PBEsol run on CaSi, (001) film, about 8 Å thick finished: DOS within ~0.2 eV of E_F = 0.488 states/eV per atom
PBE run on MgCdTeS in #8 finished: theoretical density = 4.168 g cm⁻³, average nearest-neighbor distance = 2.583 Å, a = 7.608 Å, b-axis length = 13.12 Å, lattice parameter c = 7.096 Å, angle β between the conventional lattice vectors a and c = 90.11 deg
AM05 run on Zr3Ti5N4 in Amm2, neutral Ti-on-Zr antisite (site 2 of 3), 24-atom cell finished: DOS within ~0.4 eV of E_F = 0.548 states/eV per atom
HSE06 run on Sb4S3Te3 in #12, (010)-oriented surface, 8.1 Å film finished: calculated energy gap = 1.3 eV